Computed values

r2SCAN meta-GGA predicts that Ti₁₅AlO₃₂ in I4̄m2, tetragonal (remark: the magnetic order is undecided) has a magnetic moment of 0.0 μB per atom.

r2SCAN meta-GGA gives CuFe in P4/nmm, tetragonal a volume of 12 Å³ per atom.

r2SCAN+U predicts that WTiO₅ in P4/n, tetragonal has a magnetic moment of 0.0 μB per atom.

HSE06 hybrid DFT gives PtBaTeO₆ in P312, trigonal a theoretical band gap of 4.0 eV.